Simulation summary

C1 O1 Se1 in R3m, No. 160, at 4 GPa / TASK / m_e*: 1.34 m_0
In5 Ni1 in I4/mcm, No. 140 / vdW-DF3-opt2 (remark: doubtful: it includes the strain energy of another functional's geometry) / E − E(Pmma): 23.39 meV per atom
Bi2 S1 Sb2 Te5 in R3m, No. 160 / HSE06+D3 / lattice constant a: 4.252 angstrom / unit-cell parameter c: 61.06 angstrom / volumetric mass density: 6.938 g/cc / average nearest-neighbor distance: 2.980 angstrom / minimum distance from Bi to its nearest neighbors: 2.768 angstrom / longest center-to-vertex distance in the Bi coordination polyhedron: 3.205 angstrom
FePbTeO6 in P-31m / GGA-PBEsol / magnetic moment: 0.25 Bohr magnetons per atom